First-principles data

* CdSrBaCl<sub>6</sub> (No. 44): GAM theoretical band gap 3.08 eV
* AsTaO<sub>4</sub> (No. 30): sX-LDA theoretical band gap 3.67 eV
* GaPtRh<sub>2</sub> (No. 123), on the lattice of Rh2PtSn: HSE06 theoretical band gap 0.00 eV
* LaLuO3 (P63/mmc): r2SCAN+rVV10 theoretical band gap 3.60 eV; vs expt.: LaLuO3 (perovskite, Pnma): optical gap = 5.6 eV
* Pt<sub>4</sub>VMnTa<sub>2</sub> (No. 65): OFR2 (remark: doubtful) theoretical band gap 0.00 eV
* PbSn<sub>2</sub>SiO<sub>8</sub> (No. 12), on the lattice of Sn2GeSiO8: LDA theoretical band gap 1.54 eV
* PtSnZr<sub>2</sub>Se<sub>8</sub> (No. 156), +2% biaxial strain in the (0001) plane: HSE06+D3(BJ) theoretical band gap 0.20 eV
* VGaO<sub>4</sub> (No. 82): HSE06 theoretical band gap 5.10 eV
* Zn<sub>3</sub>HgSTe<sub>3</sub> (No. 156), +0.8% biaxial strain in the (10-10) plane: HSE06 theoretical band gap 0.46 eV
* Sn<sub>3</sub>S<sub>5</sub>Te (No. 157): HSE06+D3(BJ) theoretical band gap 1.64 eV
* SrMg2N2 (P-3m1), -1.5% uniaxial strain along [1-100]: HSE06 theoretical band gap 2.86 eV
* Ni<sub>3</sub>C (No. 167), +2% biaxial strain in the (10-10) plane: HSEsol theoretical band gap 0.00 eV
* InAl<sub>5</sub>P<sub>4</sub>Bi<sub>2</sub> (No. 156): HSE12s theoretical band gap 0.00 eV
* AlGa<sub>3</sub>PN<sub>3</sub> (No. 6), +1.6% uniaxial strain along [100], other dimensions held: HISS theoretical band gap 1.27 eV
* Pb<sub>2</sub>HgBeAs<sub>4</sub> (No. 121), on the lattice of BeHgSn2As4: MGGAC theoretical band gap 0.00 eV
* MgSe (I-4m2): SOGGA theoretical band gap 2.51 eV; vs expt.: MgSe (zincblende, F-43m): band gap = 4.0 eV